Simulation summary

Within HSE, a zirconium-for-magnesium substitution (ZrMg) in rocksalt magnesium monoxide (charge +1, spin 1/2, about D4h symmetry, nucleus: Zr with 6 O at 2.10 to 2.18 Å, part of the defect and with the most spin) (remark: hardly checked against measurements for such a metal; the orbital term is left out, and may be large; the isotropic part lacks core polarization) is found to have an axial hyperfine parameter b of ⁹¹Zr (defined by A∥ = a + 2b) of 25.2 MHz.

Au on In's site in bixbyite In2O3 in Ia-3 (on the In site with 6 O neighbours at a mean 2.18 Å, net spin 0 μB at charge +2 and 1 μB at charge +1) was studied in HSE (remark: one charge is never the lowest (negative U); the carrier changes its orbital on the way; the host also self-traps holes; such barriers missed their lab check, and real ones can be far lower), where its classical activation energy for hole capture at charge +1, from the CC diagram equals 0.00 eV and its Marcus-theory energy barrier to hole capture, initial charge +1 equals 0.00 eV.

Within HSE06 on r²SCAN geometries, a Ga atom (bonded to 4 O; 3.72 Å from the defect) at interstitial H (charge -1; as a hydroxyl; nearest metals Zn at 2.3 Å, Zn at 2.4 Å, Ga at 2.6 Å, Zn at 2.6 Å and In at 3.0 Å) in amorphous phase of In-Ga-Zn-O with 1:3:6 cation stoichiometry (remark: such values missed their lab check; a learned potential made the glass; metals trap two of the electrons, and in HSE06 such forms are almost never as stable as charge +1; includes a lasting rearrangement of the glass; the sign means little, as η is near 1) is found to have a NQCC C_Q for Ga-71 of -7.9 MHz.

the reaction Ir(cyclo[CH2CH2CHCHCH2CHCHCH])(Cp)* → Ir(Cp)* + cyclo[CH2CH2CHCHCH2CHCHCH]* on Ir(100) was studied in harmonic transition-state theory on optB88-vdW//rev-vdW-DF2 (remark: the same calculation in rev-vdW-DF2 missed its lab check on barriers; an adsorbate's ring lies on the surface, and has nearly left its metal; a much lower path may exist; an earlier saddle may be higher), where its log₁₀ of the forward rate constant kf (s⁻¹) at 200 °C equals -2.0, its log₁₀ of the forward rate constant kf (s⁻¹) at 300 °C equals 0.6 and its log₁₀ of the forward rate constant kf (s⁻¹) at 400 °C equals 2.5.

Within GGA-PBEsol, Mg-for-Rh substitution at the Σ5 (310)[001] symmetric tilt grain boundary in RhAl of CsCl type (one solute atom per 0.84 nm²) (remark: not checked against measurements) is found to have an impurity segregation energy at the most favourable site with respect to a substitutional lattice site in bulk RhAl (negative = exothermic) of -1.65 eV.

yttrium at the Σ13 (431)[-111] symmetric tilt boundary of body-centered cubic Mo (substituting for Mo 1.7 Å from the boundary plane, one solute atom per 1.01 nm²) was studied in r²SCAN (remark: this method missed its lab check), where its energy change on moving the solute from a substitutional site in bulk Mo to the segregation site equals -0.45 eV.

the reaction [Ir(H2O)6]³⁺ + C6H4N3⁻ ⇌ [Ir(C6H5N3)(OH)(H2O)4]²⁺ + H2O in aqueous solution (ligand, in any protonation state: benzotriazole) was studied in ωB97M-V/C-PCM//B3LYP-D4 with no outer waters (remark: the same calculation in ωB97M-V/SMD missed its lab check), where its log K for binding at 25 °C equals 32.6.

An O atom (bonded to 1 In and 2 Ga; 3.57 Å from the defect) at an O vacancy holding two H (charge 0; as two H on metals; the missing O was bonded to 2 In and 1 Ga; nearest metals Ga at 1.7 Å, In at 2.2 Å, In at 2.2 Å, In at 3.6 Å and Ga at 3.7 Å) in a-In-Ga-O (cation ratio In:Ga = 1:1) was studied in LAK on r²SCAN geometries (remark: such values missed their lab check; a learned potential made the glass), where its ¹⁷O quadrupole coupling constant (C_Q) equals 4.63 MHz.

Within HSE06 ΔSCF on r²SCAN geometries, an In atom (with a share of the trapped electrons; neighbours O at 2.15, 2.17, 2.25 and 2.30 Å; nearest metal Ga at 2.76 Å; 2.13 Å from the defect) at an O vacancy with one H 3.9 Å away (charge -1; as H on metal; the missing O was bonded to 2 Ga and 1 Zn; the metals nearest to the vacant site are Ga at 1.3 Å, Ga at 2.1 Å, In at 2.1 Å, Ga at 3.3 Å and Ga at 3.4 Å) in amorphous In-Ga-Zn oxide (In:Ga:Zn = 1:2:1) (remark: not checked against measurements; a learned potential made the glass; metals trap two of the electrons, and in HSE06 such forms are almost never as stable as charge +1; without the cell's charged background, about 0.2 eV higher per unit of positive charge) is found to have a ΔEB(In 3d) with respect to the pristine-film In average of -0.40 eV.

S substituting for Si at the coincidence interface of tetragonal MoSi2(110) with bilayer graphene (one solute atom per 0.71 nm², matched at 4:13 surface cells, rotated by 13.9°, graphene strained by 2.1% and 1.8%) was studied in RPBE+D4 (remark: not checked against measurements; an idealized interface, with no sites tried inside the graphene; its dispersion energy is unsure; its electronic state is unsure; the solute relaxes over 1 Å off that site), where its impurity segregation energy at the most favourable site with respect to a substitutional lattice site in bulk MoSi2 (negative = exothermic) equals -1.41 eV.

The reaction NH3(g) → NH2* + H* (dissociative adsorption) at neighbouring atoms of two dimers in one row (bare Si and bare Si) on clean Si(001)-2x1 (2.36 nm² cell) was studied in transition-state theory on RPBE//r²SCAN+rVV10 (remark: r2SCAN+rVV10 missed its lab check on barriers; a state with two lone dangling bonds may have a lower, spin-polarized form), where its log10(rate/s⁻¹) per free site from the gas at 1 Torr, 1000 °C equals 2.9, its log10(k/s⁻¹) from the adsorbed state at 400 °C equals 7.1, its log10(k/s⁻¹) from the adsorbed state at 600 °C equals 8.3, its log10(k/s⁻¹) from the adsorbed state at 800 °C equals 9.1 and its log10(k/s⁻¹) from the adsorbed state at 1000 °C equals 9.7.

gaseous MnCp(CO)(PF3) (name: carbonyl(cyclopentadienyl)(trifluorophosphine)manganese) was studied in binary-encounter-Bethe (BEB) theory on Hartree-Fock orbitals with an ωB97M-V threshold (remark: not checked against measurements; a ground state's spin is unsure), where its Maxwellian electron-impact ionization rate coefficient at Te = 2 eV equals 7.7e-16 m³/s, its Maxwellian electron-impact ionization rate coefficient at Te = 3 eV equals 4.4e-15 m³/s, its Maxwellian electron-impact ionization rate coefficient at Te = 5 eV equals 2.4e-14 m³/s and its Maxwellian electron-impact ionization rate coefficient at Te = 10 eV equals 1.2e-13 m³/s.

AlN:Hf with compensating cation vacancies, layered hexagonal with the layers fixed flat, cation-site fractions 6.25% Hf and 2.08% vacant (clamped to the wurtzite phase's (0001) plane at +2% biaxial strain, one quasi-random Al44Hf3N48 cell) was studied in r²SCAN+rVV10, where its effective coordination number of Al equals 3.9, its average bond distance of Al to its bonded neighbors equals 1.875 Å, its effective coordination number of Hf equals 4.6, its average bond distance of Hf to its bonded neighbors equals 2.034 Å, its effective coordination number of N equals 3.8 and its average bond distance of N to its bonded neighbors equals 1.883 Å.

Within binary-encounter-Bethe (BEB) theory on Hartree-Fock orbitals with an ωB97M-V threshold, gaseous CrO2H(NMe2) (name: (dimethylamido)hydridodioxochromium) (remark: not checked against measurements; its ionization threshold is unsure) is found to have a total ionisation cross section σ_ion for 70 eV electrons of 12.5 Å², a total ionisation cross section σ_ion for 100 eV electrons of 12.7 Å², a total ionisation cross section σ_ion for 200 eV electrons of 10.8 Å², a total ionisation cross section σ_ion for 500 eV electrons of 6.70 Å² and a total ionisation cross section σ_ion for 1000 eV electrons of 4.16 Å².

Within HSE, H interstitial near the amorphous HfO2/amorphous Al2O3 interface (1.1 Å into the amorphous Al2O3 from interface 1, bonded to 1 O at charge +1, bonded to 1 Al + 1 Hf at charge -1) (remark: one site in one model) is found to have a total spin moment in charge state 0 of 1 μ_B, a net atomic charge on the H atom from IAO population analysis, charge state 0 of 0.06 e and a max. Hirshfeld spin per atom (H, q = 0) of 0.60 μ_B.

Substitutional N on the Si site at the C core of the basal 90° Shockley partial dislocation in carborundum in No. 186 (4H polytype, Burgers vector 1/3⟨1-100⟩, line along ⟨11-20⟩, glide plane (0001), core structure: glide set, with the single-period reconstruction, one defect per 12.3 Å of line) was studied in r²SCAN (remark: this method missed its lab check in Si), where its defect–dislocation interaction energy, attraction counted as positive, Fermi energy 0.51 eV above the valence band edge equals 2.17 eV and its defect–dislocation interaction energy, attraction counted as positive, Fermi energy 2.07 eV above the valence band edge equals 2.36 eV.